Crystal, Symmetry, System, Method, Remark, Result
Hf(NH)Cl2* + H* → Hf(NH)Cl* + HCl* on HfN(100) (Hf/N termination), -, -, harmonic transition-state theory on optB88-vdW//rev-vdW-DF2, "the same calculation in rev-vdW-DF2 missed its lab check on barriers; the path's real top is probably higher; a lower minimum lies just before the saddle; only an estimate, as no saddle converged; a reactant or product has no intact minimum", base-10 logarithm of the per-site forward rate constant in s⁻¹ at 200 °C and unit coverages -18.0; base-10 logarithm of the per-site forward rate constant in s⁻¹ at 300 °C and unit coverages -12.5; base-10 logarithm of the per-site forward rate constant in s⁻¹ at 400 °C and unit coverages -8.6
MgO, "Fm-3m, No. 225", "H-Ga pair (H_{i}–Ga_{Mg}), minimum-energy configuration at every charge state", DFT-r2SCAN, the pair may not be bound; not checked against measurements, trap level E_t − E_v (0/2+) 3.28 eV; pressure derivative of the (+2/0) level position above the valence-band maximum 18 meV/GPa; pressure coefficient of the energy separation from the (+2/0) level up to the CBM 43 meV/GPa
α-Al2O3, "R-3c, No. 167", "Zn-Y pair (Zn_{Al}–Y_{Al}), charge 0, spin 1/2, about C1 symmetry, nucleus: Al with 6 O at 1.84 to 1.98 Å, 1.87 Å from the atom with the most spin", r2SCAN on HSE06 geometries, -, e²qQ/h of ²⁷Al -2.22 MHz; net spin within the atom's Voronoi cell -0.006 electrons
bixbyite In2O3, "Ia-3, No. 206", "Ti-C pair (Ti_{In}–C_{O}), charge +2, spin 1/2, on the In site with 6 O at a mean 2.19 Å, about C1 symmetry, nucleus: O with 4 In at 2.11 to 2.25 Å, 3.45 Å from the atom with the most spin", DFT-HSE06, -, N_p↑ − N_p↓ in the atom's PAW sphere 0.019 electrons
an O vacancy in amorphous InGaZnO4 (cooled at 270 K/ps), -, mean over samples, HISS, a learned potential made the glass; not checked against measurements, "(+2/0) charge transition level below the conduction band minimum, between the most stable site of each charge state 0.15 eV"
H_i near the o-HfO2(100)/a-Al2O3 interface, -, "0.2 Å inside a-Al2O3 from interface 1, coordinated by 1 O (q = +1) or 2 Al (q = -1)", DFT-HSE06, "one site in one model; the H stays a proton, with its electrons on the stack's own atoms; its depth differs with its charge; this method missed its lab check", U_eff = E(q+1) + E(q−1) − 2E(q) at q = 0 -2.79 eV
rhombohedral LaAlO3, R-3c, "interstitial H, net spin 1 μB at charge 0 and 0 μB at charge -1", DFT-r2SCAN, one charge is never the lowest (negative U); one vibration describes it poorly; such values missed their lab check, "Huang–Rhys factor S for relaxation in charge state 0 from the geometry of charge state -1 28; 1D effective phonon energy ħΩ, charge 0, 0/-1 CCD 40 meV; Huang–Rhys factor S for relaxation in charge state -1 from the geometry of charge state 0 36; 1D effective phonon energy ħΩ, charge -1, 0/-1 CCD 51 meV; 0 K emission peak width (FWHM) for capture of a VBM hole by the -1 charge state 0.46 eV"
C on Si's site near the interface of nitrided SiO2 on the polar faces of 4H-SiC, -, "3.9 Å into the 4H-SiC from interface 2, the C face, (000-1), of 4H-SiC against nitrided SiO2, at a site bonded to 4 C", HISS, one site in one model; one charge is only metastable; the same calculation in HSE06 missed its lab check, thermodynamic charge-state transition energy (0/-1) measured from the valence band top of 4H-SiC 4.12 eV; thermodynamic charge-state transition energy (0/-2) measured from the valence band top of 4H-SiC 3.79 eV
"Se-doped 3C-SiC (F-43m, 7.6×10²⁰ cm⁻³, 1.56% of C sites substituted)", -, "ordered doping, neutral -43m-symmetry centers, lattice parameters constrained to those of the undoped r2SCAN crystal", DFT-r2SCAN, not checked against measurements, average first-shell distance around selenium 2.252 Å; displacement of the Se atom from its ideal lattice site 0.00 Å; average distance from the original host atom to its nearest neighbors before substitution 1.887 Å
Si–N bond rupture upon H3PO4 attack on the silicon nitride model compound SiF3-NHSiH3 in aqueous media, -, "2 extra explicit H2O, [etchant] = 1 M, associative pathway", ωB97M-V/SMD//B3LYP-D4, "this method missed its lab check; no saddle was found, so a constrained structure stands in for it", electronic energy ΔE of the third TS (rupture of the Si–N bond) measured from the isolated reactants -34.4 kJ mol⁻¹
single Re atom adsorbed on monolayer 1T-ZrS2, -, -, r2SCAN+rVV10, -, "adatom–S bond length (shortest) at the lowest-barrier diffusion transition state 2.30 Å; height h at the TS of the most favorable hop, above the top atom of the clean surface 0.07 Å; Bader charge at the transition state of the lowest-barrier hop 0.34 e; absolute Hirshfeld spin moment of the adatom at the saddle point of the easiest hop 0.71 Bohr magnetons"
"Mg-doped AlP (F-43m, 6.25% of Al sites substituted, 1.5×10²¹ cm⁻³)", -, "neutral dopants in a periodic supercell, undoped r2SCAN lattice parameters, without SOC", LAK on r2SCAN geometries, the same calculation in HSE06 missed its lab check, optical effective mass of the valence-band holes 0.770 m_0; unscreened plasma frequency 1.65 eV